Crystal; Space group; System; Functional; Result
α-Al2O3; R-3c; Pd incorporated on the Al sublattice (Pd(Al)), q = -2, S = 1/2, approximately C1 symmetry; hybrid DFT (HSE06); "total spin population on the Al atoms 0.00 electrons; total spin population on the O atoms 0.20 electrons; total spin population on the Pd atoms 0.80 electrons"
AlN; -; Hf–Mg defect pair (Hf(Al)–Mg(Al)), Q = +1, S = 1/2, point group ~Cs; hybrid DFT (HSE06); "total spin population on the Al atoms -0.01 electrons; total spin population on the Hf atoms 0.00 electrons; total spin population on the Mg atoms 0.03 electrons; total spin population on the N atoms 0.98 electrons"